DFT results

HCOOH* → COOH* + H* on acac-precovered Rh(111) (1.9 acac/nm²), 1.57 nm² cell, acac: acetylacetonate
functional: r²SCAN+rVV10//rev-vdW-DF2
remark: not checked against measurements; the slab's lower magnetic state isn't used
reaction energy (each species adsorbed separately): -0.91 eV

amorphous mixed oxide of indium, gallium and zinc in the atomic proportions 1:1:2, nearest metal to an H on metal at an O vacancy holding two H (charge 0)
functional: r2SCAN meta-GGA
remark: such values missed their lab check; a learned potential made the glass; some sites include a lasting rearrangement of the glass
size of the quadrupole coupling C_Q of ⁶⁷Zn (mean over 7 sites where that is Zn): 19.6 MHz
size of the quadrupole coupling C_Q of ⁶⁷Zn (lowest of 7 sites where that is Zn): 12.6 MHz
size of the quadrupole coupling C_Q of ⁶⁷Zn (highest of 7 sites where that is Zn): 33.4 MHz
scatter (1σ) of the size of the quadrupole coupling C_Q of ⁶⁷Zn (over 7 sites where that is Zn): 7.3 MHz